First-principles data

AlVO4 (C2/m)
functional: PBEsol
remark: doubtful
hole conductivity effective mass (directional harmonic mean): 3.159 m_e

MgLaCuAu intermetallic (No. 160)
functional: HSE06
remark: doubtful: it includes the strain energy of another functional's geometry
E_form: -0.49 eV atom⁻¹

Nb3VO10 (niobium vanadium oxide) (No. 6)
functional: r²SCAN+D3(BJ)
min. optical phonon freq. at Γ (imag. as negative): -69.24 cm^-1

In4Ga3P3As4 (No. 160), -1.5% [0001] uniaxial strain
functional: PET-OMat-S (machine-learned potential)
remark: without LO-TO splitting
highest phonon wavenumber at q = 0 (without LO–TO splitting): 345 cm^-1

2-MnP4, ε_biax = +2% in the (010) plane, all other strains zero
functional: r2SCAN
min. optical phonon freq. at Γ (imag. as negative): 173.3 cm^-1

Fe2Pt3Co intermetallic (No. 12)
functional: PET-OMat-S (machine-learned potential)
remark: without LO-TO splitting
highest phonon wavenumber at q = 0 (without LO–TO splitting): 230 cm^-1

HfPb intermetallic (No. 63)
functional: PBEsol
min. optical phonon freq. at Γ (imag. as negative): 15.75 cm^-1

Ta2AuAl intermetallic (No. 123)
functional: PET-OMat-S (machine-learned potential)
min. optical phonon freq. at Γ (imag. as negative): 85.01 cm^-1